Fd-3m LaRu2(111) on C2/m Lu2Si2O7(110) by r2SCAN+rVV10 with HSE06 band edges (remark: this method failed a lab check: a barrier's change between two metals on one substrate) → electron barrier 1.59 eV, hole barrier 5.14 eV
Pt$_{7}$Cu/silicon(001) Schottky contact by r2SCAN with HSE06 band edges (remark: this method failed its lab check) → electron barrier 0.62 eV, hole barrier 0.50 eV
titanium nitride (001) bonded to Sn-terminated strontium stannate (010) by r2SCAN+rVV10 with HSE06 band edges → electron barrier -0.37 eV
a-PYO$_{4}$/InGaAs$_{2}$ interface by r2SCAN with hybrid band edges (remark: a learned potential made the glass; this method failed its lab check) → electron barrier 4.321 eV, hole barrier 3.231 eV